Simulation summary

DFT-PBEsol run on As3 B1 Ga4 Sb2 (11-20) surface (R3m), 6.0-Å-thick slab (remark: doubtful) finished: WF = 4.88 eV
DFT-PBEsol run on ordered Na0.25Li0.75AuBr2 (R-3m) finished: density ρ = 5.516 g/cm^3, mean nearest-neighbor separation = 2.492 Å, cell parameter a = 8.194 Å, lattice constant c = 22.85 Å, average distance d_avg from Li to the 6 nearest atoms = 2.712 Å, average distance d_avg from Na to the 6 nearest atoms = 2.866 Å